With v2-sregTM, we obtain for a lead substitutional on silver (PbAg) in AgMg₅Rh (space group P4/mmm) (1 in 4) a density of states within about 0.4 eV of the Fermi level of 0.404 states/eV per atom.

Calculations on the (010) surface of AgSnTe₃Y (space group P2₁/m) (8.5 Å film) with DFT-HSE06 yield a computed band gap of 1.35 eV.

Calculations on an ultrathin sheet of Br₆CuPd (space group C2/m) (2 layers) with HSE12 yield a net moment of 0.12 μB/atom.

Calculations on a scandium substitutional on titanium (ScTi) in L21 AlPd₂Ti (1 in 8) with DFT-HSE06 yield a substitution energy of -1.06 eV.

With PBEsol+D3, we obtain for 9R-BaO₃Si a hole mass (harmonic mean over directions) of 1.732 m_e.

With TM, we obtain for the (111) surface of Cl₆PtTl₂ (space group Fm3̄m) (22.4 Å film) an electron affinity of 4.86 eV.

With DFT-HSE06, we obtain for neutral antisite tantalum on the copper sublattice (TaCu) in Cu₄Ge₄Ta₅ (space group P1̄) (26-atom cell, from the pure elements) (remark: doubtful: it includes the strain energy of another functional's geometry) a defect formation energy of 1.61 eV.

Calculations on Cd substituting for Ag (3-fold site) in Ag5Pb2O6 (space group P-31m) (1 in 10) with DFT-HSE06 yield a density of states within about 0.4 eV of the Fermi level of 0.107 states/eV per atom.

Calculations on Ca4Ir4Ru3Au (space group P2/m) with DFT-r2SCAN yield an energy of formation of -0.31 eV/atom.

Calculations on neutral antisite magnesium on the palladium sublattice (MgPd) (site 1 of 3) in Ba₂In₃MgPd₄ (space group P4̄m2) (30-atom cell, from the pure elements) with r2SCAN+D3(BJ) (remark: doubtful: it includes the strain energy of another functional's geometry) yield a defect formation energy of 1.05 eV.

Calculations on Pb2GeO4 (space group Pmc21) with DFT-PBEsol yield a mean electron mass of 0.34 m_e.

With PBEsol+DMFT, we obtain for Au₅CoSn₂ (space group Pm) a largest lasting moment of a d shell in the paramagnet of 0.554 μB, a largest instantaneous moment of a d shell of 1.468 μB and a mass enhancement of the quasiparticles of 1.537.